With DFT-PBEsol, we obtain for the (100) surface of Rh4Co [C2/m] (11.4 Å film) an average nearest-neighbor distance ⟨dNN⟩ of 2.574 Å, a height difference between the highest and lowest nuclei in the film of 10.43 Å and a minimum nearest-neighbour distance of 2.559 Å. Calculations on cubic Na2KSb(110) [No. 225] (13.6 Å film) with DFT-PBEsol yield an average nearest-neighbor distance ⟨dNN⟩ of 3.229 Å, a height difference between the highest and lowest nuclei in the film of 11.12 Å and a minimum nearest-neighbour distance of 3.133 Å. With DFT-r2SCAN, we obtain for monoclinic AlAu8Pd2(100) [No. 12] (6.9 Å film) an average nearest-neighbor distance ⟨dNN⟩ of 2.691 Å, a height difference between the highest and lowest nuclei in the film of 5.566 Å and a minimum nearest-neighbour distance of 2.617 Å. Calculations on tetragonal NiPt4Co4(100) [No. 139] (7.9 Å film) with DFT-PBEsol yield an average nearest-neighbor distance ⟨dNN⟩ of 2.484 Å, a height difference between the highest and lowest nuclei in the film of 6.543 Å and a minimum nearest-neighbour distance of 2.288 Å. With DFT-r2SCAN, we obtain for cubic AlZnCuPd(110) [No. 216] (8.4 Å film) an average nearest-neighbor distance ⟨dNN⟩ of 2.540 Å, a height difference between the highest and lowest nuclei in the film of 6.441 Å and a minimum nearest-neighbour distance of 2.506 Å. With DFT-r2SCAN, we obtain for hexagonal Al3MnZr3Si2(10-10) [No. 189] (17.0 Å film) an average nearest-neighbor distance ⟨dNN⟩ of 2.568 Å, a height difference between the highest and lowest nuclei in the film of 15.69 Å and a minimum nearest-neighbour distance of 2.494 Å. Calculations on orthorhombic CdSr2PAs(110) [No. 36] (12.6 Å film) with DFT-HSE06 yield an average nearest-neighbor distance ⟨dNN⟩ of 2.745 Å, a height difference between the highest and lowest nuclei in the film of 12.21 Å and a minimum nearest-neighbour distance of 2.544 Å. With DFT-r2SCAN, we obtain for the (101) surface of Ir3Co4 [I4/mmm] (7.9 Å film) an average nearest-neighbor distance ⟨dNN⟩ of 2.421 Å, a height difference between the highest and lowest nuclei in the film of 7.266 Å and a minimum nearest-neighbour distance of 2.278 Å. Calculations on the (110) surface of MoNiB2 [P21/m] (11.6 Å film) with DFT-r2SCAN yield an average nearest-neighbor distance ⟨dNN⟩ of 1.944 Å, a height difference between the highest and lowest nuclei in the film of 10.95 Å and a minimum nearest-neighbour distance of 1.702 Å. Calculations on orthorhombic Ag3SF2(010) [No. 71] (4.9 Å film) with DFT-r2SCAN yield an average nearest-neighbor distance ⟨dNN⟩ of 2.390 Å, a height difference between the highest and lowest nuclei in the film of 3.167 Å and a minimum nearest-neighbour distance of 2.354 Å. With DFT-PBEsol, we obtain for a (10-10) slab of YLi3As2 (about 11 Å thick (on the ordered crystal's own axes), with In for the outermost Li) an average nearest-neighbor distance ⟨dNN⟩ of 2.612 Å, a thickness excluding van der Waals radii of 10.62 Å and a nearest-neighbor distance between a substituted site and the rest of the film of 2.764 Å. Calculations on tetragonal Ag4AuBa5(110) [No. 123] (5.6 Å film) with DFT-r2SCAN yield an average nearest-neighbor distance ⟨dNN⟩ of 3.240 Å, a height difference between the highest and lowest nuclei in the film of 3.196 Å and a minimum nearest-neighbour distance of 3.203 Å. With DFT-r2SCAN, we obtain for tetragonal Rh5ZrSc4(110) [No. 123] (9.0 Å film) an average nearest-neighbor distance ⟨dNN⟩ of 2.709 Å, a height difference between the highest and lowest nuclei in the film of 7.077 Å and a minimum nearest-neighbour distance of 2.618 Å. With DFT-r2SCAN, we obtain for orthorhombic Bi7La3(100) [No. 65] (9.7 Å film) an average nearest-neighbor distance ⟨dNN⟩ of 3.271 Å, a height difference between the highest and lowest nuclei in the film of 8.293 Å and a minimum nearest-neighbour distance of 3.037 Å. Calculations on monoclinic Zr2Te(100) [No. 12] (7.6 Å film) with DFT-r2SCAN yield an average nearest-neighbor distance ⟨dNN⟩ of 2.942 Å, a height difference between the highest and lowest nuclei in the film of 5.370 Å and a minimum nearest-neighbour distance of 2.904 Å. Calculations on a (11-20) slab of GaCuMn (about 8 Å thick, with Ag for the outermost Cu) with DFT-PBEsol yield an average nearest-neighbor distance ⟨dNN⟩ of 2.480 Å, a thickness excluding van der Waals radii of 6.885 Å and a nearest-neighbor distance between a substituted site and the rest of the film of 2.550 Å.